GGA-PBEsol gives CuInSiS4 in I-4 (+0.5% biaxial strain in the (001) plane) a low-frequency dielectric constant of 10.